DFT results

WSiC2 (#160), phosphorus atom occupying a carbon lattice site (3-fold site), 25% P doping / PBE / density of states within about 0.4 eV of the Fermi level 0.496 states/eV per atom
Co3Ti3GeSi2 (#157) / RPBE (remark: doubtful: the average over energy may be far from the value at the Fermi level itself, and can even change the other way) / density of states within about 0.4 eV of the Fermi level 0.705 states/eV per atom
ThSbTe (#129), yttrium atom occupying a thorium lattice site, substituted fraction x = 1/8 / r2SCAN+D3(BJ)-ATM / density of states within about 0.4 eV of the Fermi level 0.380 states/eV per atom
Ge3C (#156), neutral vacant carbon site, 36 atoms per supercell / GFN1-xTB (tight binding) / density of states within about 0.4 eV of the Fermi level 0.220 states/eV per atom